Simulation summary

* hydroxylated monoclinic ZrO2(-111), with 4.5 bridging OH per nm², reaction Ru(tmm)(CO)3 → Ru(tmm)(CO)2* + CO (Ru(tmm)(CO)3 = tricarbonyl(trimethylenemethane)ruthenium) at a full inhibitor layer of (dimethylamino)trimethylsilane (bound by SiMe3(NMe2) + H* → SiC3H9* + C2H7N; 3.0 per nm²), 1.33 nm² cell: r²SCAN+rVV10 (remark: not checked against measurements; from a constrained structure, not a true saddle) transition-state energy (relative to the separated reactants) 3.50 eV, activation barrier (from the adsorbed state) 3.95 eV, shift of the transition-state energy by the inhibitor (inhibited less uninhibited surface, each at its best site) 2.80 eV
* clean TiN (100) facet, reaction Ru(chd)(CO)3 → C9H7O3Ru* + H* (by C-H scission, on the surface's metal atoms; Ru(chd)(CO)3 = tricarbonyl(1,3-cyclohexadiene)ruthenium) at a full inhibitor layer of butanal (bound by butanal → C4H7O* + ½ H2; 5.6 per nm²), less one molecule per cell,, 1.78 nm² supercell: optB88-vdW//r²SCAN+rVV10 (remark: not checked against measurements; its electronic state is in doubt) transition-state energy (relative to the separated reactants) 1.47 eV, activation barrier (from the adsorbed state) 2.23 eV, shift of the transition-state energy by the inhibitor (inhibited less uninhibited surface, each at its best site) 1.63 eV
* OH-terminated amorphous SiO2 (4.1 OH nm⁻²), reaction O-H* + MoOCl4 → O-MoOCl3* + HCl at a full inhibitor layer of ethanol (bound by EtOH + OH* → C2H5O* + H2O; 3.4 per nm²), less one molecule per cell,, 1.45 nm² supercell: optB88-vdW//r²SCAN+rVV10 (remark: not checked against measurements; an unconfirmed saddle; one patch of a glass that a learned potential made; the slab has a lower form) transition-state energy (relative to the separated reactants) -0.23 eV, activation barrier (from the adsorbed state) 0.85 eV, shift of the transition-state energy by the inhibitor (inhibited less uninhibited surface, each at its best site) 0.19 eV
* Cu native-oxide surrogate, Cu2O(100) with 5.6 bridging OH per square nanometer, reaction O-H* + MoCl5 → O-MoCl4* + HCl at a full inhibitor layer of aniline (bound by aniline + OH* → C6H6N* + H2O; 4.2 per nm²), 1.43 nm² supercell: optB88-vdW//r²SCAN+rVV10 (remark: not checked against measurements) transition-state energy (relative to the separated reactants) 1.39 eV, shift of the transition-state energy by the inhibitor (inhibited less uninhibited surface, each at its best site) 3.12 eV, reaction energy (from the separated reactants to the adsorbed products) -0.06 eV, reaction energy (from the separated reactants to the separated products) 0.26 eV